A C atom (bonded to H and 2 C, and to Rh of the surface) of intact adsorbed acetylacetone (enol) on pristine Rh(111) (coverage 1.01 per nm²) was studied in PBEsol ΔSCF on r²SCAN+rVV10 geometries (remark: its lab check passed, but had no case like this), where its core-level C 1s binding energy (from the Fermi level, calibrated to one measured line) equals 284.29 eV.

Within r²SCAN ΔSCF on r²SCAN+rVV10 geometries, a C atom (in C4H12HfN2; bonded to 3 H and N; C-N 1.46 Å) of the adsorbed product of the step Hf(NMe2)3* → Hf(NMe2)2* + NMe2* (earlier: Hf(NMe2)4 dissociates at its bond to NMe2) on bare wurtzite ZnO(10-10) (coverage 0.75 per nm²) (remark: its lab check passed, but had no case like this; the product may have lower forms) is found to have a core-level C 1s binding energy (from the vacuum level of the adsorbate-free surface, calibrated to one measured line) of 291.15 eV.

Within PBEsol ΔSCF on r²SCAN+rVV10 geometries, a C atom (in C12H15Ru; bonded to 2 H and 2 C; one of 2 alike) of reacted (benzene)(1,3-cyclohexadiene)ruthenium (turned into C12H15Ru (with H from the slab, on Si)) on Si0.5Ge0.5(100)-(2×1), with one H on each dimer atom (coverage 0.82 per nm²) (remark: its lab check passed, but had no case like this; one random arrangement of the alloy; other products may be lower) is found to have a core-level C 1s binding energy (from the vacuum level of the adsorbate-free surface, calibrated to one measured line) of 289.70 eV.

Within r²SCAN ΔSCF on r²SCAN+rVV10 geometries, a C atom (in C2H5; bonded to 3 H and C) of reacted ZnEt2 (split into C2H5Zn (on O) and C2H5 (on Al)) on clean (0001) face of Al$_{2}$O$_{3}$ in the alpha phase (coverage 0.73 per nm²) (remark: its lab check passed, but had no case like this; other products may be lower) is found to have a core-level C 1s binding energy (from the vacuum level of the adsorbate-free surface, calibrated to one measured line) of 288.95 eV.